1. ReSTe (I-4m2), neutral Re-on-S antisite, 24-atom cell: GGA-PBE (remark: doubtful: the moment doesn't fit the electron count, so bands are partly filled on this k-mesh) total spin magnetic moment of the cell 2.671 μB, largest atomic spin magnetic moment 1.845 μB
2. PdSeO4 (C2/c), Ag_Pd center, 25% Ag doping: GGA-PBEsol total spin magnetic moment of the cell 1 μB, largest atomic spin magnetic moment 0.375 μB
3. MnNiF4 (Cmmm), neutral F vacancy (next to 2 Mn and 1 Ni), 24-atom cell: WC total spin magnetic moment of the cell 13 μB, largest atomic spin magnetic moment 4.545 μB
4. ordered Sn0.25Si0.75C (P3m1), Sc_Sn center, +1.5% biaxial strain in the (0001) plane (indexed on the ordered cell), 1 in 4: rSCAN total spin magnetic moment of the cell 1 μB, largest atomic spin magnetic moment 0.120 μB
5. GeS, Sb_S center in a sheet, 6.25% Sb doping: GGA-PBE (remark: doubtful) total spin magnetic moment of the cell 0.500 μB, largest atomic spin magnetic moment 0.059 μB
6. O3-NaCoO2 (R-3m), neutral Li interstitial, 28-atom cell: HSEsol total spin magnetic moment of the cell 1 μB, largest atomic spin magnetic moment 0.386 μB
7. kalsilite KAlSiO4 (P31c), Ba_K center, 25% Ba doping: LAK total spin magnetic moment of the cell 0.920 μB, largest atomic spin magnetic moment 0.081 μB
8. ZrSSe (P3m1), neutral S vacancy, 27-atom cell: rev-vdW-DF2 (remark: doubtful) total spin magnetic moment of the cell 0.257 μB, largest atomic spin magnetic moment 0.025 μB
9. SbNiO3 (R3), neutral Sb vacancy (site 2 of 2), 40-atom cell: HSE (remark: doubtful) total spin magnetic moment of the cell 0.000 μB, largest atomic spin magnetic moment 1.716 μB
10. Cd2Cl3Br (P3m1), Se substituting for Br, 1 in 4: PBEsol+D3(BJ) (remark: doubtful: the moment doesn't fit the electron count, so bands are partly filled on this k-mesh) total spin magnetic moment of the cell 0.778 μB, largest atomic spin magnetic moment 0.456 μB
11. B2NP (P3m1), neutral P_B center (4-fold site), 36-atom supercell: LAK (remark: doubtful) total spin magnetic moment of the cell 0.222 μB, largest atomic spin magnetic moment 0.042 μB
12. β-Si3N4 (P63/m), C substituting for N (site 1 of 2), 1 in 16: GGA-PBE total spin magnetic moment of the cell 1 μB, largest atomic spin magnetic moment 0.354 μB
13. TiVP4O14 (P1), neutral vanadium-on-P antisite (site 2 of 4), 40-atom supercell: r²SCAN total spin magnetic moment of the cell 2 μB, largest atomic spin magnetic moment 0.812 μB
14. Ba2ZrSnO6 (barium zirconium tin oxide) (P4/mmm), neutral v_O center (next to 2 Zr), 30-atom supercell: GGA-PBEsol (remark: doubtful: the moment doesn't fit the electron count, so bands are partly filled on this k-mesh) total spin magnetic moment of the cell 0.588 μB, largest atomic spin magnetic moment 0.043 μB
15. InAl5N6 (P3m1), C substituting for N (site 4 of 6), 16.7% C: DFT-LDA (remark: doubtful) total spin magnetic moment of the cell 0.210 μB, largest atomic spin magnetic moment 0.101 μB
16. SnGeSiN4 (Pm), neutral Sn vacancy (site 1 of 2), 28-atom cell: LAK total spin magnetic moment of the cell 4 μB, largest atomic spin magnetic moment 0.622 μB
17. Mg4SnSi3N8 (P-4), neutral Mg vacancy (site 3 of 3), 32-atom cell: GGA-PBEsol total spin magnetic moment of the cell 2 μB, largest atomic spin magnetic moment 0.301 μB
18. In5GaP4As2 (P1), neutral P vacancy (site 2 of 4), 24-atom cell: GGA-PBEsol (remark: doubtful) total spin magnetic moment of the cell 0.195 μB, largest atomic spin magnetic moment 0.018 μB
19. AlAs (aluminum arsenide) (Imm2), Pb_Al center, doped at 1 in 16, biaxially strained by -1.5% in the (110) plane: GGA-PBEsol (remark: doubtful: the moment doesn't fit the electron count, so bands are partly filled on this k-mesh) total spin magnetic moment of the cell 0.541 μB, largest atomic spin magnetic moment 0.057 μB
20. K2PdBr4 (P4/mmm), Sb substituting for Pd, 12.5% Sb: GGA-PBE (remark: doubtful) total spin magnetic moment of the cell 1 μB, largest atomic spin magnetic moment 0.489 μB
21. MgZnO2 (R-3m), neutral Zn vacancy, under -1.5% of biaxial strain in the (0001) plane ({111} on the underlying cubic axes), 28-atom cell: r2SCAN+D4 total spin magnetic moment of the cell 1.962 μB, largest atomic spin magnetic moment 0.147 μB
22. ordered Hf0.5Zr0.5O2 (P-4m2), neutral v_Hf center, 24-atom supercell: GGA-PBE total spin magnetic moment of the cell 4.001 μB, largest atomic spin magnetic moment 0.577 μB
23. WMoSe2Te2 (P3m1), neutral Mo_Te center (next to 3 W), 24-atom supercell: vdW-DF2 total spin magnetic moment of the cell 2 μB, largest atomic spin magnetic moment 1.257 μB
24. ordered Sn0.2Si0.8C (P3m1), Bi_Sn center, sublattice concentration 1/4: GGA-PBE total spin magnetic moment of the cell 0.922 μB, largest atomic spin magnetic moment 0.152 μB